NbCo2 [Fd-3m]; DFT-PBEsol; density: 9.573 g/cm³; mean distance to the nearest neighbour: 2.482 Å; lattice constant a: 6.638 Å; mean distance from the Co site to its 6 nearest neighbours: 2.347 Å [experiment: a = 6.75 Å (MgCu2 type (C15))]